PbIn2SnO6 (space group R-3, #148), at p = 6 GPa by PBEsol => CBM effective mass 0.28 m_e
FeCoNi3 (space group R3m, #160), at p = 16 GPa by BEEF-vdW => net spin moment 1.19 μB per atom
TaNb6Co6 (space group R-3m), +1.5% biaxial strain in the (10-10) plane, other dimensions held by PBEsol => DOS within ~0.4 eV of EF 1.120 states/eV per atom, E_strain 9.648 meV atom⁻¹, half-trace of the in-plane stress tensor (compression negative) 7.697 GPa
CsLi3Ta4S12 (space group Im-3, #204) by r2SCAN => calculated electronic band gap 0.42 eV
Ba3ZnSe4 (space group R-3c, #167) by PBEsol => cell volume per atom 31.6 Å^3/atom
Zr3Ti3C2N4 (space group Pmm2, #25) by PET-OMAD-S (machine-learned potential) => E_form -1.61 eV per atom
BaAl2ZrO6 (space group P4/mmm, #123) by LAK => CBM effective mass 0.70 m_e
LaAg2AlPb (space group I4mm, #107), I4mm configuration, 100% heteroatomic pairs by N12 (remark: doubtful: it includes the strain energy of another functional's geometry) => E_form -0.29 eV per atom